{"formula": "IrNiCuAl", "case": "slab cut parallel to the (110) plane, roughly 8 Å in thickness, outermost Al sites occupied by Co", "xc": "HSE06", "remark": "doubtful", "work function [eV]": 4.60}
{"formula": "rhombohedral Sc₄Pt₃Ag", "sg": "#166", "case": "Ta dopant on a Sc site (8-fold site), 1 out of 16", "xc": "PBEsol", "substitution energy [eV]": 1.77}